Simulation summary

The (010) face of ordered GeSe<sub>0.5</sub>Te<sub>0.5</sub> (Cm, no. 8) (slab thickness = 6.1 Å) was studied in r2SCAN meta-GGA, where its IP equals 5.22 eV.

Within revPBE, cubic SrSnO<sub>3</sub> is found to have a bulk modulus B of 128 GPa.

Within r2SCAN meta-GGA, P substituting for O (next to 2 Ta) in Ba2ScTaO6 (Amm2) (16.7% P) is found to have a total spin moment m<sub>s</sub> of the cell of 1 Bohr magnetons and a maximum atom-resolved spin moment of 0.352 Bohr magnetons.

A two-dimensional (2D) nanosheet of LaYO<sub>2</sub>I<sub>2</sub> (Imma, no. 74) (1 layer thick) was studied in PBE+D3(BJ), where its heat of formation equals -2.91 eV per atom.

The (010) face of In<sub>2</sub>GaP<sub>2</sub>As (Imm2, no. 44) (slab thickness = 8.2 Å) was studied in PBE0@PBE, where its electron affinity equals 3.39 eV.

A (100) film of GaSn (about 11 Å thick, with Pb for the outermost Sn) was studied in PW91, where its WF equals 3.93 eV.

Within MACE-MPA-0 (machine-learned potential), Rb<sub>2</sub>BiAsO<sub>6</sub> (Fm-3m, no. 225) is found to have a heat of formation of -1.23 eV per atom.

Within PBE+D3(BJ), CoSe (P4/nmm) (remark: doubtful: the average over energy may be far from the value at the Fermi level itself, and can even change the other way) is found to have a DOS within ~0.2 eV of E<sub>F</sub> of 1.145 states/eV per atom.

A neutral Pb-on-Te antisite in PbCdTe2 (R-3m) (28-atom cell) was studied in DFT (PBE), where its DOS within ~0.4 eV of E<sub>F</sub> equals 0.238 states/eV per atom.

Within DFT (PBEsol), the (110) surface of L10 NiPt (P4/mmm) (5.7 Å film) is found to have a WF of 5.43 eV.

Within WC, the (10-10) surface of HfZr2N3 (P-3m1) (11.2 Å film) is found to have a DOS within ~0.2 eV of E<sub>F</sub> of 0.362 states/eV per atom.

A neutral native iodine interstitial in Cd<sub>2</sub>Hg<sub>2</sub>Cl<sub>3</sub>I<sub>5</sub> (Pmm2, no. 25) (supercell of 24 atoms) was studied in PBE+D3(BJ), where its maximum displacement of a host atom from its unrelaxed position equals 1.966 angstrom.

Within DFT-LDA, the (110) face of Fe<sub>2</sub>CoNi (Pmmm, no. 47) (slab thickness = 6.1 Å) is found to have a calculated band gap E<sub>g</sub> of 0.00 eV.

Within HSE06 hybrid DFT, the (010) face of ZnCd<sub>2</sub>Hg<sub>3</sub>S<sub>3</sub>Te<sub>3</sub> (Cm, no. 8) (slab thickness = 13.0 Å) is found to have a calculated E<sub>g</sub> (direct) of 1.319 eV.

Within DFT (PBEsol), the (010) face of ScCoSi (Pnma, no. 62) (slab thickness = 4.0 Å) is found to have a surface energy γ of 2.13 J/m^2.

Within HSE06@PBE, the (100) surface of beta-Ga2O3 (C2/m) (6.0 Å film) is found to have a calculated E<sub>g</sub> (direct) of 3.953 eV. Experimentally, bulk Ga2O3 (β, C2/m) has a smallest direct gap of 4.9 eV (ARPES).

Within PET-MAD-S 1.6 (machine-learned potential), the (100) face of ScNbB<sub>2</sub> (Pmn2<sub>1</sub>, no. 31) (slab thickness = 9.5 Å) is found to have a surface energy γ of 2.88 J/m^2.

Within DFT (PBEsol), neutral nitrogen at an interstitial site in Pt (supercell of 27 atoms) is found to have a maximum displacement of a host atom from its unrelaxed position of 0.182 angstrom.

Within r2SCAN meta-GGA, the (0001) face of beta-Sn<sub>3</sub>N<sub>4</sub> (slab thickness = 5.2 Å) is found to have an electron affinity of 5.64 eV.

Within WC, the (111) surface of L12 TiPd3 (Pm-3m) (6.7 Å film) (remark: doubtful: it includes the strain energy of another functional's geometry) is found to have a surface energy γ of 1.93 J/m^2.

Within r2SCAN meta-GGA, the (111) face of Ge (16.6 Å slab, dangling bonds saturated with H) is found to have a calculated band gap E<sub>g</sub> of 0.45 eV.

The (001) face of B1 AlN (slab thickness = 6.1 Å) was studied in rSCAN, where its IP equals 5.08 eV. In the lab, AlN (P63mc) shows an ionisation energy of 9.5 eV (air-exposed epitaxial film, unchanged after sputter and anneal, synchrotron ARUPS).

TaMo<sub>3</sub>Se<sub>8</sub> (P-6m2, no. 187) was studied in PBE+D3(BJ), where its a-axis lattice constant equals 3.315 angstrom and its c equals 25.32 angstrom.

MnFe<sub>3</sub>B<sub>2</sub> (Fmm2, no. 42) was studied in DFT-LDA, where its heat of formation equals -0.42 eV per atom.

A mercury substitutional on indium in ordered In<sub>0.25</sub>Ga<sub>0.75</sub>As (Amm2, no. 38) (substituted fraction x = 1/4) was studied in DFT-LDA (remark: doubtful: it includes the strain energy of another functional's geometry), where its substitutional energy equals 1.09 eV.

The (100) surface of In2Ga2AlAs5 (Imm2) (8.2 Å film) was studied in DFT (PBEsol), where its average nearest-neighbour interatomic distance equals 2.484 angstrom, its distance between the top and bottom atomic planes of the slab equals 7.098 angstrom and its shortest interatomic distance equals 2.425 angstrom.

Within DFT (PBEsol), the (110) face of L10 AuCu (P4/mmm, no. 123) (slab thickness = 4.0 Å) (remark: doubtful: it includes the strain energy of another functional's geometry) is found to have a surface energy γ of 1.45 J/m^2.

A sheet of Pt4O4SeS3 (P3m1) (1 layer) was studied in r2SCAN+rVV10, where its heat of formation equals -0.32 eV per atom.

A two-dimensional (2D) nanosheet of HfSeTe (Cm, no. 8) (number of layers: 2) was studied in PBE+D3(BJ), where its DOS within ~0.2 eV of E<sub>F</sub> equals 0.179 states/eV per atom.

Within r2SCAN meta-GGA, the (11-20) face of wurtzite ZnS (slab thickness = 5.8 Å) is found to have an IP of 6.46 eV. In the lab, ZnS (phase not stated) shows an ionisation energy of 7.6 eV.

Within DFT (PBE), a sheet of SnPb3O4 (remark: doubtful: it includes the strain energy of another functional's geometry) is found to have a heat of formation of -1.13 eV per atom.

Within optB88-vdW, a two-dimensional (2D) nanosheet of Re<sub>3</sub>Se<sub>4</sub>Cl (P-1, no. 2) (1 layer thick) (remark: doubtful: it includes the strain energy of another functional's geometry) is found to have an energy of cleavage of 0.43 J/m^2.